Simulation summary

Formula	Case	Theory	Result
gaseous As4	name: tetraarsenic	ωB97M-V//ωB97X-D3(BJ)	As 4p component of the MO emptied upon vertical ionization 98 %; √⟨r²⟩ of the orbital emptied upon vertical ionization 2.0 angstrom
gaseous AsHMe	name: hydrido(methyl)arsenic	ωB97M-V//ωB97X-D3(BJ)	As 4p component of the MO emptied upon vertical ionization 95 %; H 1s component of the MO emptied upon vertical ionization 4 %; √⟨r²⟩ of the orbital emptied upon vertical ionization 1.6 angstrom
gaseous As(OEt)	name: ethoxoarsenic	ωB97M-V//ωB97X-D3(BJ)	As 4p component of the MO emptied upon vertical ionization 79 %; O 2p component of the MO emptied upon vertical ionization 18 %; √⟨r²⟩ of the orbital emptied upon vertical ionization 1.6 angstrom
gaseous AsFBr	name: bromofluoroarsenic	ωB97M-V//ωB97X-D3(BJ)	As 4p component of the MO emptied upon vertical ionization 76 %; Br 4p component of the MO emptied upon vertical ionization 16 %; F 2p component of the MO emptied upon vertical ionization 7 %; √⟨r²⟩ of the orbital emptied upon vertical ionization 1.7 angstrom
gaseous BH3(AsH3)	name: (arsine)trihydridoboron	ωB97M-V//ωB97X-D3(BJ)	As 4p component of the MO emptied upon vertical ionization 38 %; H 1s component of the MO emptied upon vertical ionization 29 %; B 2p component of the MO emptied upon vertical ionization 21 %; As 4s component of the MO emptied upon vertical ionization 6 %; √⟨r²⟩ of the orbital emptied upon vertical ionization 1.8 angstrom
gaseous AsH2Et	name: ethylarsine	ωB97M-V//ωB97X-D3(BJ)	As 4p component of the MO emptied upon vertical ionization 65 %; C 2p component of the MO emptied upon vertical ionization 14 %; As 4s component of the MO emptied upon vertical ionization 12 %; H 1s component of the MO emptied upon vertical ionization 8 %; √⟨r²⟩ of the orbital emptied upon vertical ionization 1.8 angstrom
gaseous AsI	name: arsenic monoiodide	ωB97M-V//ωB97X-D3(BJ)	As 4p component of the MO emptied upon vertical ionization 74 %; I 5p component of the MO emptied upon vertical ionization 25 %; √⟨r²⟩ of the orbital emptied upon vertical ionization 1.9 angstrom
gaseous AsF	name: arsenic monofluoride	ωB97M-V//ωB97X-D3(BJ)	As 4p component of the MO emptied upon vertical ionization 90 %; F 2p component of the MO emptied upon vertical ionization 8 %; √⟨r²⟩ of the orbital emptied upon vertical ionization 1.5 angstrom